PET-OMat-S (machine-learned potential) gives Mn2Co2N (Cmmm) (+4.5% shear strain between [010] and [100]) a strain energy of 5.213 meV per atom and a τ_shear of 3.177 GPa.
PET-OMAD-S (machine-learned potential) predicts that Hg2SSe (Cm, monoclinic) (under biaxial strain of +2.4% in the (010) plane) has a strain energy of 6.953 meV per atom and an average of the two in-plane principal stresses (tension taken as positive) of 1.707 GPa.
DFT (r2SCAN) predicts that ZnCdO2 (Cm, monoclinic) (under biaxial strain of -1.5% in the (001) plane) has a strain energy of 2.494 meV per atom and an average of the two in-plane principal stresses (tension taken as positive) of -1.871 GPa.
MACE-MPA-0 (machine-learned potential) predicts that anti-NiAs-type niobium(III) nitride (+1.6% (0001) biaxial strain, out-of-plane dimension fixed) has a strain energy of 12.57 meV per atom and an average of the two in-plane principal stresses (tension taken as positive) of 11.22 GPa.
DFT (PBE) predicts that Ba2CaMoO6 (Fm-3m) (-3% biaxial strain in the (001) plane) has a strain energy of 23.66 meV per atom and an average of the two in-plane principal stresses (tension taken as positive) of -8.663 GPa.
DFT (r2SCAN) predicts that AlInN2 (P3m1, trigonal) (uniaxial [0001] strain of +1.5%, laterally clamped) has a strain energy of 3.066 meV per atom and an axial stress under uniaxial loading (tensile positive) of 5.156 GPa.
PET-MAD-S 1.6 (machine-learned potential) predicts that BiAuNa4S4 (C2/m, monoclinic) (uniaxial strain ε = -3.6% along [010]) has a strain energy of 7.455 meV per atom and an axial stress under uniaxial loading (tensile positive) of -2.729 GPa.
PET-MAD-S 1.6 (machine-learned potential) gives potassium tetrafluoroargentate(II) (I4/mmm, tetragonal) (under biaxial strain of +0.75% in the (110) plane) a strain energy of 0.407 meV per atom and an average of the two in-plane principal stresses (tension taken as positive) of 0.445 GPa.